Within DFT (r2SCAN), the Fe3Cu (210) surface (Fm-3m) is found to have a work function of 4.2 eV.
the MgHf5N6 (10-1) surface (C2/m) was studied in DFT (r2SCAN), where its work function equals 1.8 eV.
Within DFT (r2SCAN), the Sc2WB6 (11-23) surface (R-3m) is found to have a work function of 4.2 eV.
Within DFT (r2SCAN), the ScZrTa2N4 (01-11) surface (P-3m1) is found to have a work function of 3.0 eV.
the U2Mo (11-22) surface (P6/mmm) was studied in r²SCAN+rVV10, where its work function equals 3.7 eV.
Within DFT (r2SCAN), the Sc2IrO6 (110) surface (P4_2/mnm) is found to have a work function of 6.5 eV.
the RuPtAl2 (103) surface (P4/mmm) was studied in DFT (r2SCAN), where its work function equals 4.6 eV.
the ZrNb6 (12-32) surface (R-3) was studied in DFT (r2SCAN), where its work function equals 3.6 eV.
Within DFT-PBEsol, the TiV3O (101) surface (P4/mmm) is found to have a work function of 3.8 eV.
Within DFT (r2SCAN), the Fe5CoB2 (120) surface (Pmn2_1) is found to have a work function of 3.8 eV.
The (101) surface of InGa (P4/mmm) was studied in r²SCAN+rVV10, where its work function equals 4.1 eV.
the Ir2Pt3P10 (010) surface (Pc) was studied in DFT (r2SCAN), where its work function equals 5.2 eV.
the K3Sr2P (0001) surface (P-3m1) was studied in DFT (r2SCAN), where its work function equals 2.4 eV.
The (0001) surface of InSnBi (P63/mmc) was studied in r²SCAN+rVV10, where its work function equals 4.1 eV.
Within DFT (r2SCAN), the (10-11) surface of Zr2BeB3 (P6/mmm) is found to have a work function of 3.7 eV.
The (103) surface of ScTi2Ru3 (P4/mmm) was studied in DFT-PBEsol, where its work function equals 4.4 eV.
Within r²SCAN+rVV10, the Pt8Te (101) surface (I4/mmm) is found to have a work function of 5.0 eV.
the TaMoRe2 (110) surface (Fm-3m) was studied in DFT (r2SCAN), where its work function equals 4.8 eV.
The (11-1) surface of Na2Pd5P3 (C2/c) was studied in DFT (r2SCAN), where its work function equals 3.1 eV.
The (130) surface of Co3P (Cmcm) was studied in DFT (r2SCAN), where its work function equals 4.2 eV.
the NaCd4O4 (001) surface (I4/m) was studied in DFT-PBEsol, where its work function equals 3.3 eV.
Within DFT (r2SCAN), the L12 Cu3Al (221) surface is found to have a work function of 4.6 eV.
Within DFT (r2SCAN), the Hf5Te4 (110) surface (I4/m) is found to have a work function of 3.5 eV.
Within DFT-PBEsol, the Ag3In8Ga (001) surface (C2) is found to have a work function of 4.2 eV.
The (0001) surface of LiHg2 (P6222) was studied in DFT (r2SCAN), where its work function equals 3.8 eV.
the W2IrN (0001) surface (P-6m2) was studied in DFT (r2SCAN), where its work function equals 5.7 eV.
Within r²SCAN+rVV10, the HfIrAs (100) surface (Pnma) is found to have a work function of 3.8 eV.
Within DFT-PBEsol, the AgIn3 (210) surface (Pm-3m) is found to have a work function of 4.0 eV.
the ZrTi3 (001) surface (Pmmn) was studied in DFT (r2SCAN), where its work function equals 3.6 eV.
the Cr3CN2 (001) surface (P4/mmm) was studied in DFT (r2SCAN), where its work function equals 3.5 eV.
Within DFT (r2SCAN), the (010) surface of FeSbTe (P21/c) is found to have a work function of 4.6 eV.
The (110) surface of MgIn (I41/a) was studied in DFT (r2SCAN), where its work function equals 3.9 eV.